Calculated properties

hcp terbium metal by revPBE => bulk modulus 37 GPa; vs measured: bulk modulus = 39.9 GPa (298 K, isothermal)
cubic CoPt3 (Pm-3m, cubic) by MS2 => bulk modulus 262 GPa
β-sodium tetrahydroborate (P42/nmc, tetragonal) by DFT (PBE) => bulk modulus 19 GPa; vs measured: bulk modulus = 22.2 GPa (tetragonal)
cubic europium (Im-3m, cubic) by r2SCAN+rVV10 => bulk modulus 16 GPa; vs measured: Eu (bcc, Im-3m): bulk modulus = 8.3 GPa (300 K)
orthorhombic dicalcium cuprate (Immm, orthorhombic) by rVV10, Reuss's bound, as under hydrostatic pressure => bulk modulus 111 GPa
orthorhombic CaPtO3 (Cmcm, orthorhombic) by DFT (PBE) => bulk modulus 147 GPa
MAX-phase Ti2GeC by revPBE => bulk modulus 148 GPa; vs measured: bulk modulus = 211 GPa (298 K, compression)
rock-salt SnTe (Fm-3m) by DFT (PBE) => bulk modulus 41 GPa; vs measured: bulk modulus = 43.5 GPa (cubic, 300 K)